DFT results

With r2SCAN, we obtain for Li<sub>2</sub>YScC<sub>2</sub> [F-43m] a density of 3.42 g/cm³ and a cohesive energy of 4.71 eV/atom. Calculations on Li3LaTi2Nb2O12 [R3] with r2SCAN yield a density of 4.85 g/cm³, an energy above competing phases of 40 meV/atom and a cohesive energy of 6.30 eV/atom. Calculations on CoFe2S3 [Pmmn] with r2SCAN yield a density of 3.88 g/cm³, an energy above competing phases of 34 meV/atom and a cohesive energy of 4.32 eV/atom. Calculations on vanadium pentoxide [P4<sub>2</sub>/mbc] with r²SCAN+U yield a density of 2.94 g/cm³ and an energy above competing phases of 22 meV/atom. When V2O5 (Pmmn) is measured, the density is 3358 kg/m³. Calculations on CoGa4 [R-3m] with r2SCAN yield a density of 6.78 g/cm³, an energy above competing phases of 82 meV/atom, a cohesive energy of 3.28 eV/atom and a states at Fermi level of 0.34 per eV per atom. With r²SCAN+rVV10, we obtain for Na<sub>3</sub>BiSe<sub>3</sub> [R3c] a density of 4.93 g/cm³, an energy above competing phases of 21 meV/atom and a cohesive energy of 3.01 eV/atom. With r²SCAN+rVV10, we obtain for Mo<sub>2</sub>C<sub>8</sub>O<sub>2</sub>NCl<sub>2</sub>F<sub>2</sub> [Amm2] a density of 3.33 g/cm³, an energy above competing phases of 111 meV/atom, a cohesive energy of 6.06 eV/atom and a states at Fermi level of 0.21 per eV per atom. With r²SCAN+U, we obtain for Fe<sub>2</sub>Al<sub>2</sub>As<sub>2</sub>O<sub>9</sub> [Pbam] a density of 4.34 g/cm³ and an energy above competing phases of 8 meV/atom. Calculations on lanthanum oxycarbonate [Cmcm] with r2SCAN yield a density of 5.33 g/cm³, an energy above competing phases of 22 meV/atom and a cohesive energy of 6.74 eV/atom. With r²SCAN+U+rVV10, we obtain for NaTi2Br3Cl6 [P63/m] (no spin) a density of 3.05 g/cm³. Calculations on Pt<sub>3</sub>Zn<sub>2</sub>Ga [Pmmm] with optB86b-vdW yield a density of 15.03 g/cm³, an energy above competing phases of 20 meV/atom and a states at Fermi level of 0.22 per eV per atom. With r2SCAN, we obtain for Li<sub>4</sub>CuZnSi<sub>2</sub> [I-42d] a density of 3.45 g/cm³, an energy above competing phases of -1 meV/atom, a cohesive energy of 2.93 eV/atom and a states at Fermi level of 0.19 per eV per atom.